DFT results

β-Si3N4(0001) with 6.0 NH2 and 6.0 NH per nm², surface Si atom (bonded to 3 N, and to F of the adsorbate; 1.5 Å below the adsorbate-free surface's top heavy atom) beside reacted F2 (split into FH2N (with NH2 from the slab, with no bond to the surface) and F (on Si)), coverage 0.67 per nm² / r2SCAN ΔSCF on r2SCAN+rVV10 geometries (remark: its lab check passed, but had no case like this; other products may be lower) / Si 2p3/2 binding energy (referenced to the vacuum level of the adsorbate-free surface, calibrated to one measured line): 105.41 eV / E_B(Si 2p3/2) − E_B(substrate Si 2p3/2): 0.74 eV / initial-state component of the Si 2p3/2 binding energy shift with respect to the substrate line: 0.36 eV / core-hole screening contribution to the Si 2p3/2 BE shift relative to the substrate signal: 0.38 eV
amorphous Al₂O₃ surface with an OH density of 7.2 nm⁻², reaction Mo(CO)6 → Mo(CO)5* + CO at a full inhibitor layer of butylamine (bound by BuNH2 + OH* → C4H10N* + H2O; 3.6 per nm²), less one molecule per cell,, 1.11 nm² cell / optB88-vdW//r2SCAN+rVV10 (remark: not checked against measurements; one patch of a glass that a learned potential made; the slab has a lower form) / ΔE, separated reactants → adsorbed products: 0.24 eV
CNH(ads) → NH(ads) + C(ads) on mixed-terminated (Co/Si) CoSi₂(110) / r2SCAN+rVV10//rev-vdW-DF2 (remark: the same calculation in rev-vdW-DF2 missed its lab check) / forward activation barrier from the adsorbed reactant: 1.06 eV
w-AlN:Nd with Nd at 33.3% of cation sites, stress-free, one quasi-random Al32Nd16N48 cell / r2SCAN+rVV10 / basal-plane static dielectric constant at fixed strain: 12.67 / static k value along c at fixed strain: 15.17
amorphous SiO_x (x = 1.75) in a supercell of composition Si₄₀O₇₀, reaction Si-O + H2O → Si-OH + H-O of one molecule with one Si-O bond, mean over 3 typical bonds / r2SCAN+rVV10 (remark: barely checked against measurements; the glass is a bond-switching model; probably about 0.2 eV too low, to judge by coupled cluster on molecules; a higher saddle may lie on the way; at some sites a higher saddle may lie on the way) / E_TS (vs. free gas + empty glass): 1.28 eV / barrier height from the molecule's lowest-energy configuration adjacent to the bond: 1.80 eV
[In(H₂O)₆]³⁺(aq) + HPO₄²⁻(aq) ⇌ [In(HPO₄)(H₂O)₅]⁺(aq) + H₂O, ligand, in any protonation state: phosphate / r2SCAN-D4/SMD//B3LYP-D4 with no outer waters (remark: the same calculation in ωB97M-V/SMD missed its lab check; the method's mean absolute error on like measurements is 8.8 log units) / log₁₀ K_bind (25 °C): 23.0
diamond cubic Si (space group Fd3̄m, #227), Zn at a substitutional site, charge -2, no free-carrier scattering, 1e20 defects/cm³ / HSE06 (partly with r2SCAN force constants) + T-matrix and Boltzmann transport (remark: the same calculation in r2SCAN missed its lab check on dopants that give free carriers) / average rate of phonon scattering by defects at 1 THz: 0.11 ns⁻¹ / average rate of phonon scattering by defects at 1.5 THz: 0.71 ns⁻¹ / average rate of phonon scattering by defects at 2 THz: 3.9 ns⁻¹ / average rate of phonon scattering by defects at 3 THz: 270 ns⁻¹ / average rate of phonon scattering by defects at 4 THz: 120 ns⁻¹ / average rate of phonon scattering by defects at 6 THz: 95 ns⁻¹
polar orthorhombic (Pca21) HfO2 with Y on 3.12% of the cation sites and Nb on 3.12% of the cation sites, stress-free, one quasi-random Hf30YNbO64 cell, single domain, axis 1 the long one and 3 along the polarization as counted from fluorite / PBEsol (remark: not checked against measurements) / stiffness tensor element c44: 89 GPa / stiffness tensor element c55: 90 GPa / stiffness tensor element c66: 131 GPa
reaction GaBr₃(CO)(g) → GaBr₃(g) + CO(g) / CCSD(T)//ωB97X-D3(BJ) (remark: not checked against measurements) / ΔE_diss(0 K): 0.25 eV
an O vacancy in amorphous In-Ga oxide (In:Ga = 1:5), 180-atom sample no. 8 / HSE06 + transition-state theory with r2SCAN prefactors (remark: a learned potential made the glass; not checked against measurements) / log₁₀(D / cm² s⁻¹) in charge state +2 at 100 °C: -21.4 / log₁₀(D / cm² s⁻¹) in charge state +2 at 200 °C: -17.2 / log₁₀(D / cm² s⁻¹) in charge state +2 at 300 °C: -14.4 / log₁₀(D / cm² s⁻¹) in charge state +2 at 400 °C: -12.5
dissociation of adsorbed CH₂C(C)C(C)CH₂O into adsorbed CH₂C(C)C(C)CH₂ and O on O-precovered Ru(0001) (11.8 O atoms per nm²), 1.02 nm² cell / harmonic transition-state theory on r2SCAN+rVV10//rev-vdW-DF2 (remark: the same calculation in rev-vdW-DF2 missed its lab check on clean surfaces' barriers) / log₁₀ of the forward rate constant k_f (s⁻¹) at 200 °C: 4.9 / log₁₀ of the forward rate constant k_f (s⁻¹) at 300 °C: 6.4 / log₁₀ of the forward rate constant k_f (s⁻¹) at 400 °C: 7.4 / lg(k_rev/s⁻¹) at 300 °C, site-normalised, unit coverages: -1.8
unsaturated bond on a Ga atom bonded to three N atoms, close to the interface of SiO₂ on the polar faces of GaN, 0.7 Å into the GaN from interface 1, the Ga face, (0001), of GaN against SiO2, total charge +1, reaction: Ga-H + H on an anion → bare Ga + H2 / HISS + transition-state theory with a kT/h prefactor (remark: one path at one site in one model; not checked against measurements) / lg(k_f/s⁻¹), ZPE-corrected, at 125 °C: 7.8 / lg(k_f/s⁻¹), ZPE-corrected, at 400 °C: 10.1 / log10 k_r (s⁻¹, ZPE-corrected, T = 125 °C): 10.5 / log10 k_r (s⁻¹, ZPE-corrected, T = 400 °C): 11.7
scission of surface-bound Al(CH₂CHCH₂)(C₂H₅)₂ into surface-bound Al(CH₂CHCH₂)(C₂H₅) and C₂H₅ on the Al/Ni termination of NiAl(110) / harmonic transition-state theory on optB88-vdW//rev-vdW-DF2 (remark: the same calculation in rev-vdW-DF2 missed its lab check on barriers) / log₁₀ of the forward rate constant k_f (s⁻¹) at 200 °C: 8.1 / log₁₀ of the forward rate constant k_f (s⁻¹) at 300 °C: 8.8 / log₁₀ of the forward rate constant k_f (s⁻¹) at 400 °C: 9.3 / lg(k_rev/s⁻¹) at 300 °C, site-normalised, unit coverages: 8.1 / log10 of the reaction probability per gas-surface collision at 300 °C: 0.0
hydroxylated m-ZrO₂(1̄11) with 4.5 bridging OH/nm², reaction Hf(NO3)4 → Hf(NO3)3* + NO3*, 1.33 nm² cell / r2SCAN+rVV10 / q_Bader of the reacting Zr atom at the transition state: 2.70 e / q_Bader of the reacting Hf atom at the transition state: 2.71 e
Ti₂CN (space group I4₁/amd, #141), vacancy-assisted diffusion of substitutional Si on Ti sites, an ordered alloy / r2SCAN / Q_B(Si, TS) from Bader charge analysis: 2.68 e / m_Si at the TS: 0.0 μ_B / V_rel (saddle point): 3.6 Å3 / minimum Si-C distance at the transition state: 1.84 angstrom / minimum Si-N distance at the transition state: 1.91 angstrom
hydroxylated rutile SnO2(110), with 4.7 terminal OH and 4.7 bridging OH per nm², after adsorbing 3.1 HF per nm², reaction HF(g) → HF(surface, split or whole), 1.29 nm² cell / r2SCAN+rVV10 (remark: not checked against measurements; sensitive to the slab's thickness) / mean energy of reaction for building up this coverage from zero: -1.06 eV / average reaction energy from 1.6 per nm² to this coverage: -1.11 eV